{"compound": "tetragonal SrAg4Ge3", "space_group": "P4/mmm", "method": "r2SCAN", "compression modulus [GPa]": 73}